Calculated properties

charge-compensated Yb-doped tetragonal ZrO2 (P42/nmc) with Yb on 12.5% of cation sites and vacancies on 3.12% of O sites (unstressed, disorder represented by a single Zr28Yb4O62 quasirandom cell) was studied in r2SCAN+rVV10, where its effective coordination number of Yb equals 7.7, its mean bond length of Yb equals 2.301 Å, its effective coordination number of Zr equals 6.8, its mean bond length of Zr equals 2.157 Å, its effective coordination number of O equals 3.5 and its mean bond length of O equals 2.173 Å.